DFT results

| formula | space group | functional | Fermi-level density of states [per eV per atom] |
|---|---|---|---|
| LaY4Te6 | No. 63 | r2SCAN+rVV10 | 0.38 |